DFT results

Formula	Space group	Functional	Result
Sc3PtGa3Si2	P-62m	DFT-r2SCAN	enthalpy of formation -0.84 eV per atom
cubic TiRu2In	Fm-3m, no. 225	DFT-PBEsol	mean atomic volume 15.2 Å3/atom